{"formula": "EuNiGe3", "sg": "I4mm", "xc": "rSCAN", "largest spin moment on one atom [μB]": 6.445}
{"formula": "GdVO₄", "sg": "No. 13", "case": "in the GdTaO₄ lattice", "xc": "HSE12s", "remark": "doubtful", "hole mass (harmonic mean over directions) [m_e]": 1.880}
{"formula": "Ti₉Al₃C₂N", "sg": "No. 164", "xc": "MACE-MPA-0 (machine-learned potential)", "volume [Å³/atom]": 14.3}
{"formula": "SnSb", "sg": "No. 160", "xc": "HSE06 hybrid DFT", "density of states within about 0.2 eV of the Fermi level [states/eV per atom]": 0.063}
{"formula": "CaZnBiSb", "sg": "No. 139", "case": "biaxially strained by -0.5% in the (100) plane", "xc": "HSE06 hybrid DFT", "volume [Å³/atom]": 26.8}
{"formula": "Ta₂W₆NbCr", "sg": "No. 38", "xc": "r2SCAN meta-GGA", "calculated band gap [eV]": 0.00}
{"formula": "SrCoNiP₂", "sg": "No. 22", "case": "F222 configuration", "xc": "MACE-MPA-0 (machine-learned potential)", "shear modulus (Hill average) [GPa]": 31.44, "Young's modulus (Hill average) [GPa]": 82.19, "highest zone-centre vibration of the computed cell [cm⁻¹]": 321.6, "energy relative to the I-4m2 order [meV/atom]": -6.800, "Poisson's ratio (Hill average)": 0.307, "longitudinal speed of sound in a polycrystal [km/s]": 4.649}
{"formula": "Cd₄SSe₃", "sg": "No. 38", "xc": "PET-OMat-S (machine-learned potential)", "energy of formation [eV/atom]": -0.63}
{"formula": "CoPt2", "sg": "I4/mmm", "case": "+1% biaxial strain in the (001) plane", "xc": "MEAM (force field)", "volume [Å³/atom]": 14.1}
{"formula": "SrCaMgPAs", "sg": "No. 36", "case": "biaxially strained by +3.6% in the (100) plane", "xc": "mBEEF", "mean electron mass [m_e]": 0.44}
{"formula": "Zn₃SeTe₂", "sg": "No. 9", "xc": "PET-MAD-S 1.6 (machine-learned potential)", "remark": "without LO-TO splitting", "top optical phonon [cm-1]": 207}
{"formula": "CsCl-type SrS", "case": "P = 1.5 GPa", "experimental value": "SrS (phase not stated) at ambient pressure: smallest direct gap = 4.83 eV (2 K, at X)", "xc": "GGA-PBEsol", "calculated smallest direct gap [eV]": 1.746}